Computed values

| Formula | Space group | Method | Total magnetic moment per atom [μ_B/atom] |
|---|---|---|---|
| tetragonal BiBrMgO<sub>2</sub> | P4mm, #99 | optB86b-vdW | 0.00 |
| rhombohedral CdF<sub>6</sub>V | R-3, #148 | r²SCAN | 0.12 |
| tetragonal BaF<sub>4</sub>Li<sub>2</sub> | I422, #97 | r²SCAN | 0.00 |
| diaspore-type CoFHO | - | r2SCAN+U+rVV10 | 0.00 |
| orthorhombic BeMo<sub>3</sub> | Cmcm, #63 | r²SCAN | 0.00 |
| CsTaTe3 | C2221, no. 20 | r²SCAN | 0.00 |
| RbVCl3 | Pm-3m | r2SCAN+U | 0.00 |
| AuPO3 | Cc | HSE06 | 0.00 |
| Cu2HgI4 | P-42m | r2SCAN+rVV10 | 0.00 |
| cubic BNi<sub>8</sub> | Fm-3m, #225 | r²SCAN | 0.40 |
| MoNCl3 | P-1 | r2SCAN+D4 | 0.00 |
| triclinic Ac<sub>4</sub>Cu<sub>3</sub>IrO<sub>12</sub> | P-1, #2 | r²SCAN | 0.10 |